Calculated properties

At the r²SCAN level, intermetallic ZrCoRhSn in F-43m shows a shear modulus of 70.4 GPa, an elastic modulus of 185 GPa, a Poisson's coefficient ν of 0.32, a D$_{calc}$ of 9.37 g/cm^3, a B of 169 GPa and an A$_U$ of 0.63.
According to r²SCAN, intermetallic Ag$_6$AuZn$_2$ in C2/m has a shear modulus of 24.1 GPa, an elastic modulus of 67.3 GPa, a Poisson's coefficient ν of 0.39, a D$_{calc}$ of 10.8 g/cm^3, a B of 105 GPa and an A$_U$ of 5.2.
At the r²SCAN level, Sc$_2$Mg$_2$Ir$_4$B (scandium magnesium iridium boride) in I4/mmm shows a shear modulus of 58.3 GPa, an elastic modulus of 156 GPa, a Poisson's coefficient ν of 0.34, a D$_{calc}$ of 11.2 g/cm^3, a B of 162 GPa and an A$_U$ of 1.5.
At the r²SCAN level, intermetallic FeBi$_2$ in I4/mcm shows a shear modulus of 19.1 GPa, an elastic modulus of 52.2 GPa, a Poisson's coefficient ν of 0.37, a D$_{calc}$ of 11 g/cm^3, a B of 66.3 GPa and an A$_U$ of 0.21.
According to r²SCAN, orthorhombic Ca$_2$Ge has a shear modulus of 23.6 GPa, an elastic modulus of 58.8 GPa, a Poisson's coefficient ν of 0.24, a D$_{calc}$ of 3.04 g/cm^3, a B of 37.5 GPa and an A$_U$ of 0.26.
At the r²SCAN level, intermetallic La$_3$ZnIn$_2$ in P4/mmm shows a shear modulus of 24.8 GPa, an elastic modulus of 63.8 GPa, a Poisson's coefficient ν of 0.28, a D$_{calc}$ of 6.69 g/cm^3, a B of 49.3 GPa and an A$_U$ of 1.4.
At the r²SCAN+U level, SrMgCoF$_6$ (strontium magnesium cobalt fluoride) in P-31c shows a shear modulus of 29.5 GPa, an elastic modulus of 78.1 GPa, a Poisson's coefficient ν of 0.33, a D$_{calc}$ of 3.76 g/cm^3, a B of 73.3 GPa and an A$_U$ of 1.1.
At the r²SCAN+U level, AsCa$_2$NiO$_6$ in P2$_1$/m shows a shear modulus of 79.3 GPa, an elastic modulus of 203 GPa, a Poisson's coefficient ν of 0.28, a D$_{calc}$ of 4.88 g/cm^3, a B of 154 GPa and an A$_U$ of 0.53.
According to r²SCAN, intermetallic La$_2$ScNi$_9$ in R-3m has a shear modulus of 46.5 GPa, an elastic modulus of 125 GPa, a Poisson's coefficient ν of 0.34, a D$_{calc}$ of 8.19 g/cm^3, a B of 131 GPa and an A$_U$ of 0.16.
According to r²SCAN+rVV10, Cu$_2$WSe$_4$ (copper tungsten selenide) in P-42m has a shear modulus of 17.1 GPa, an elastic modulus of 42.4 GPa, a Poisson's coefficient ν of 0.24, a D$_{calc}$ of 6.22 g/cm^3, a B of 23.0 GPa and an A$_U$ of 2.5.
According to r²SCAN, Sc$_6$Al$_2$C (scandium aluminum carbide) in Fm-3m has a shear modulus of 57.5 GPa, an elastic modulus of 138 GPa, a Poisson's coefficient ν of 0.20, a D$_{calc}$ of 3.11 g/cm^3, a B of 78.1 GPa and an A$_U$ of 0.35.
At the r²SCAN level, intermetallic ScZrCo$_2$ in P4/mmm shows a shear modulus of 71.6 GPa, an elastic modulus of 179 GPa, a Poisson's coefficient ν of 0.25, a D$_{calc}$ of 6.59 g/cm^3, a B of 121 GPa and an A$_U$ of 0.03.
At the r²SCAN+rVV10 level, Ag$_2$F$_4$O$_2$Ru in C2/m shows a shear modulus of 7.1 GPa, an elastic modulus of 19.6 GPa, a Poisson's coefficient ν of 0.38, a D$_{calc}$ of 5.76 g/cm^3, a B of 25.7 GPa and an A$_U$ of 4.2.
According to r²SCAN+U, Gd$_5$V$_2$O$_{12}$ (gadolinium vanadium oxide) in C2 has a shear modulus of 70.5 GPa, an elastic modulus of 184 GPa, a Poisson's coefficient ν of 0.30, a D$_{calc}$ of 7.10 g/cm^3, a B of 153 GPa and an A$_U$ of 0.16.
According to r²SCAN, SrFeAl4 in Pmma has a shear modulus of 46.0 GPa, an elastic modulus of 109 GPa, a Poisson's coefficient ν of 0.18, a D$_{calc}$ of 3.59 g/cm^3, a B of 54.7 GPa and an A$_U$ of 0.94.
As measured, CsSnS3 (P-1) has a density of 3.78 g/cm³ (triclinic, single crystal, calculated from X-ray cell). At the r²SCAN+rVV10 level, CsSnS3 in P-1 shows a shear modulus of 8.9 GPa, an elastic modulus of 23.2 GPa, a Poisson's coefficient ν of 0.30, a D$_{calc}$ of 3.83 g/cm^3, a B of 9.9 GPa and an A$_U$ of 11.